Within WC, Rb2PdCdHgCl8 (space group Cm) (remark: doubtful: the cell and its end members may not have kept one structure) is found to have an excess enthalpy over a mechanical mixture of C2/m Rb2PdHg2Cl8 and C2/m Rb2PdCd2Cl8 of 1.318 meV/atom.